DFT results

| Formula | Space group | System | Method | Remark | Lowest Γ-point phonon frequency excluding acoustic modes (imaginary reported as negative) [cm^-1] |
|---|---|---|---|---|---|
| rhombohedral Hg5Se2Te3 | R3m | - | MACE-MPA-0+D3(BJ) (machine-learned potential) | - | 16.69 |
| orthorhombic La2PdGa | Amm2 | - | SevenNet-l3i5 (machine-learned potential) | doubtful: it relaxed to a cell whose proportions differ from the given one's by over 8% | 52.48 |
| trigonal B3N2P | P3m1 | - | r2SCAN | - | 265.1 |
| orthorhombic Co2C | Pnnm | -1.5% biaxial strain parallel to (001) | PBEsol | - | 160.5 |
| V2SnWS8 | Pmm2 | - | rVV10 | - | 27.40 |
| CaCo2Si2N | I4/mmm | - | MACE-MPA-0 (machine-learned potential) | - | 161.3 |
| trigonal Pb2CdI6 | P-31m | -0.75% biaxial strain parallel to (0001) | HSE06+D3 | - | 16.04 |
| Pb3Sn2S4Se | R3m | -0.8% biaxial strain in the (0001) plane | r2SCAN | - | -36.54 |